PBEsol predicts that a defect pair of a substitutional Re atom and a vacancy in hcp cobalt (lowest-energy state along the hop path) has a m_loc (solute) of -0.5 μB and a defect-induced magnetic moment change ΔM of -7.2 μB.

PBEsol predicts that a defect pair of a substitutional Ga atom and a vacancy in nickel (Ni) (No. 225) (lowest-energy state along the hop path) has a m_loc (solute) of -0.1 μB and a defect-induced magnetic moment change ΔM of -2.7 μB.